crystal, space group, theory, remark, result
CaV4O6, "P2_1/m, No. 11", r2SCAN+U, -, calculated least direct gap 0.26 eV
Pr2Mo3O12, C2/c, HSE06 hybrid DFT, 4f levels left out, calculated least direct gap 5.17 eV
GaTiTaO6, "P4_2nm, No. 102", HSE06 hybrid DFT, -, calculated least direct gap 3.51 eV; calculated band gap with spin-orbit coupling 3.51 eV
BiWSbO6, C2, HSEsol, -, calculated least direct gap 3.12 eV; calculated band gap with spin-orbit coupling 2.69 eV; density 8.27 g/cm³